First-principles data

Compound	System	Method	Remark	Result
a-InGaZnO₄ cooled at a rate of 3 × 10¹² K/s	Zn atom (bonded to 4 O; 3.46 Å from the defect) at an O vacancy (charge +2; the missing O was bonded to 2 In and 1 Zn; nearest metals In at 2.2 Å, Zn at 2.5 Å, Ga at 2.9 Å, In at 3.4 Å and Zn at 3.5 Å)	r²SCAN	not checked against measurements; a learned potential made the glass; without the cell's charged background, about 0.2 eV higher per unit of positive charge; with the core hole its sign may differ	initial-state Zn 1s binding-energy shift (relative to its element's mean in the defect-free film) 0.70 eV; initial-state Zn 1s binding-energy shift (relative to the same atom without the defect) 0.35 eV
Si	rhenium interstitial (Reᵢ), charge -1, spin 1, about Td symmetry, nucleus: Si with 4 Si at 2.35 to 2.36 Å, 4.49 Å from the atom with the most spin, mean of 12 alike	DD-PBE0 on HSE06 geometries	sensitive to the k-mesh	net spin on the atom (in its Voronoi cell) 0.012 electrons
P21/c Hf₀.₂₅Zr₀.₇₅O₂ with 12.5% of the cations replaced by Gd, charge-balanced by O vacancies at 3.12% site concentration	zero stress, one Zr₂₁Hf₇Gd₄O₆₂ special quasirandom structure (SQS)	r2SCAN+rVV10	-	density 6.963 g/cm³; effective polar phonon frequency 334 cm-1
model native oxide of Cu: Cu₂O(100), bridging OH coverage 5.6 per nm²	reaction Hf(NMe2)4 → Hf(NMe2)3* + NMe2* (Hf(NMe2)4 = tetrakis(dimethylamido)hafnium) at a full inhibitor layer of bis(dimethylamino)dimethylsilane (bound by SiMe2(NMe2)2 + H* → SiC4H12N* + C2H7N; 1.4 per nm²), less one molecule per cell,, lateral cell area: 1.43 nm²	HSE06-D3(BJ)//r2SCAN+rVV10	not checked against measurements; in the adsorbed product the ligand only bridges to the surface	reaction energy (from the separated reactants to the adsorbed products) -1.51 eV
partially F-terminated AlN(0001) (three F to every four top Al atoms)	C atom (in C2H6Al; bonded to 3 H and Al, and to Al of the surface) of reacted AlMe2Cl (split into C2H6Al (on Al and F) and Cl (on Al)), coverage = 1.00/nm2	r2SCAN on r2SCAN+rVV10 geometries	the slab has an unscreened polarization field; other products may be lower	Bader charge of C (ground state) -1.18 e; Bader charge of C (with the core hole, counting its charge) -1.63 e; adsorbate's gain of Bader electrons with the core hole (which overstates the charge transfer) 0.18
elementary step Al(CH₃)₃* → Al(CH₃)₂* + CH₃* on Mo(110) at an Br precoverage of 5.3 nm⁻²	simulation cell of 1.12 nm² in the surface plane	harmonic transition-state theory on r2SCAN+rVV10//rev-vdW-DF2	the same calculation in rev-vdW-DF2 missed its lab check on clean surfaces' barriers; the layer rearranges into a higher form than its reference, and a lower one may exist; an adsorbed state may be short-lived; may be too fast, as any rise to the separated fragments isn't counted	log10 of the forward rate constant in s⁻¹ (200 °C) 10.4; log10 of the forward rate constant in s⁻¹ (300 °C) 10.8; log10 of the forward rate constant in s⁻¹ (400 °C) 11.0
amorphous SiCN:H dielectric whose H atomic fraction is 39% (represented by Si₃₆N₂₂C₂₈H₅₄)	one NH3 molecule, at the bottleneck of one cell, ring of 12 Si, 5 C and 7 N atoms, centered 1.38 Å from the nearest atom of the unperturbed glass, shortest contact H–H 1.83 Å	r2SCAN on r2SCAN+rVV10 geometries	not checked against measurements; the glass is a bond-switching model; a lower path may be missing	barrier to permeation (highest point of the easiest path through the glass, relative to the free gas) 1.40 eV; barrier to diffusion (highest point of the easiest path through the glass, relative to the lowest site) 1.76 eV
hydroxylated (1̄11) surface of monoclinic ZrO₂ with 4.5 bridging OH groups per nm²	surface O atom (bonded to 2 H and Zr; accepting an H bond from O, donating an H bond to O; 0.6 Å above the adsorbate-free surface's top heavy atom) beside reacted acetylacetone (enol) (split into C5H7O2 (on Zr) and H (on O)), coverage = 0.75/nm2	HSE06 ΔSCF on r2SCAN+rVV10 geometries	its lab check passed, but had no case like this; other products may be lower	core-level O 1s binding energy (from the vacuum level of the adsorbate-free surface, calibrated to one measured line) 538.18 eV; core-level O 1s binding-energy shift (relative to the substrate's own line) 3.55 eV